Compound, Space group, Case, Functional, Density of states N(E) averaged over approximately EF ± 0.4 eV [states/eV per atom], Strain-induced change in total energy [meV atom⁻¹], Uniaxial normal stress (compression negative) [GPa]
Ta2TiNb12, I4/m, "-2.25% uniaxial strain along [001], other dimensions held", HSE06, 1.148, 6.966, -5.889